N-decorated O vacancy near the interface of amorphous HfO₂ on amorphous InGa₃Zn₂O₈ (2.5 Å into the amorphous InGa3Zn2O8 from interface 1) was studied in TASK (remark: one site in one model; shallow levels aren't counted; includes a wider rearrangement of the stack; a more oxidized form may be more stable; its depth differs with its charge), where its equilibrium charge state for EF = E_VBM of a-InGa₃Zn₂O₈ equals 5 e.